Calculated properties

r²SCAN+rVV10 run on wurtzite GaN with Be on 4.17% of the cation sites and Hf on 4.17% of the cation sites, stress-free, one quasi-random Ga44Be2Hf2N48 cell (remark: this method missed its lab check) finished: high-frequency relative permittivity ε∞ perpendicular to c = 5.44, high-frequency dielectric constant parallel to the c axis = 5.62
DFT-PBEsol run on wurtzite GaN co-doped with Mg (12.5% of cation sites) and Sn (12.5% of cation sites), unstressed, disorder represented by a single Ga36Mg6Sn6N48 quasirandom cell (remark: the same calculation in r2SCAN+rVV10 missed its lab check) finished: high-frequency relative permittivity ε∞ perpendicular to c = 6.28, high-frequency dielectric constant parallel to the c axis = 6.58
r²SCAN+rVV10 run on wurtzite GaN with Sr on 25% of the cation sites and Si on 25% of the cation sites, stress-free, one quasi-random Ga24Sr12Si12N48 cell (remark: this method missed its lab check) finished: high-frequency relative permittivity ε∞ perpendicular to c = 5.55, high-frequency dielectric constant parallel to the c axis = 5.59
DFT (LDA) run on wurtzite ZnO co-doped with Na (25% of cation sites) and Al (25% of cation sites), unstressed, disorder represented by a single Zn24Na12Al12O48 quasirandom cell (remark: the same calculation in r2SCAN+rVV10 missed its lab check) finished: high-frequency relative permittivity ε∞ perpendicular to c = 3.79, high-frequency dielectric constant parallel to the c axis = 3.86
r²SCAN+rVV10 run on ZnO (wurtzite), Ca content 25% of cation sites, (0001) film, +3% biaxial strain, one Zn36Ca12O48 SQS (remark: this method missed its lab check) finished: high-frequency relative permittivity ε∞ perpendicular to c = 4.00, high-frequency dielectric constant parallel to the c axis = 3.96
hybrid DFT (HSE06) run on wurtzite-structure Zn0.67Mg0.33O with 8.33% cation-site occupancy by scandium and 4.17% charge-compensating metal-site vacancies, unstressed, disorder represented by a single Zn26Mg16Sc4O48 quasirandom cell (remark: the same calculation in r2SCAN+rVV10 missed its lab check) finished: high-frequency relative permittivity ε∞ perpendicular to c = 3.29, high-frequency dielectric constant parallel to the c axis = 3.35
r²SCAN+rVV10 run on wurtzite GaN co-doped with Ca (8.33% of cation sites) and Ti (8.33% of cation sites), (0001) film, 0% biaxial strain, one Ga40Ca4Ti4N48 SQS (remark: this method missed its lab check) finished: high-frequency relative permittivity ε∞ perpendicular to c = 5.77, high-frequency dielectric constant parallel to the c axis = 6.01
hybrid DFT (HSE06) run on wurtzite GaN with Sr on 25% of the cation sites and Ti on 25% of the cation sites, stress-free, one quasi-random Ga24Sr12Ti12N48 cell (remark: the same calculation in r2SCAN+rVV10 missed its lab check) finished: high-frequency relative permittivity ε∞ perpendicular to c = 5.76, high-frequency dielectric constant parallel to the c axis = 5.75
DFT-PBEsol run on ZnO (wurtzite), Cd content 8.33% of cation sites, (0001) film, -3% biaxial strain, one Zn44Cd4O48 SQS (remark: the same calculation in r2SCAN+rVV10 missed its lab check; the gap is narrow, which makes responses unsure) finished: high-frequency relative permittivity ε∞ perpendicular to c = 5.75, high-frequency dielectric constant parallel to the c axis = 5.87